Computed values

crystal  case  theory  result
transition state of the gas-phase abstraction ScCp2Cl + H → ScCp2 + HCl  reaction path with spin multiplicity 2  ωB97X-D3(BJ)  Sc-Cl distance (breaking bond) 2.81 Å; Sc-Cl Mayer bond order (breaking bond) 0.28; H-Cl distance (forming bond) 1.29 Å; H-Cl Mayer bond order (forming bond) 0.92
reactant complex of the gas-phase protolysis ScCp2Cl + HCOOH → Sc(HCOO)Cp2 + HCl  multiplicity = 1  ωB97X-D3(BJ)  Sc-Cl distance (bond that the reaction breaks) 2.48 Å; Sc-Cl Mayer bond order (bond that the reaction breaks) 0.76; H-O distance (bond that the reaction breaks) 1.02 Å; H-O Mayer bond order (bond that the reaction breaks) 0.81; Sc-O distance (bond that the reaction forms) 2.22 Å; Sc-O Mayer bond order (bond that the reaction forms) 0.32